[DFT (LDA)] monoclinic TaMoS4 (C2/m), freestanding sheet, 1 layer (remark: doubtful: it includes the strain energy of another functional's geometry): heat of formation = -1.18 eV/atom
[SevenNet-l3i5 (machine-learned potential)] rhombohedral iron palladium (FePd) (R-3m): mean atomic volume = 14.1 Å3/atom
[vdW-DF-cx] tetragonal Co2PdNi2 (110) surface (I4mm), 3.5 Å film (remark: doubtful: it includes the strain energy of another functional's geometry): surface formation energy = 2.69 J/m^2
[PBE+D3(BJ)] hexagonal Ga2TeSe (P-6m2), iodine-for-tellurium substitution (I(Te)), 12.5% I: lattice parameter a = 3.947 Å, unit-cell edge length c = 16.32 Å, average distance from the dopant site to its 3 nearest neighbors = 2.802 Å, relative change in volume per atom = 0.822 %
[DFT-PBEsol] tetragonal CoCu2 (001) surface (I4/mmm), 16.5 Å film: D(E) averaged from about 0.2 eV below to about 0.2 eV above EF = 0.854 states/eV per atom, spin polarisation in the vicinity of the Fermi level = -62.79 %, largest atomic spin magnetic moment = 1.686 Bohr magnetons
[DFT-PBEsol] Mg3Sn (P63/mmc), (0001) surface, 7.7 Å film (remark: doubtful): D(E) averaged from about 0.2 eV below to about 0.2 eV above EF = 0.601 states/eV per atom
[DFT-PBE] monoclinic SnGeSiN4 (Cm), neutral germanium-on-tin antisite (Ge(Sn)), 28-atom cell, from the pure elements: energy of formation = -0.90 eV
[DFT-PBEsol] CdZnO2 (P3m1): lattice parameter a = 3.372 Å, unit-cell edge length c = 11.23 Å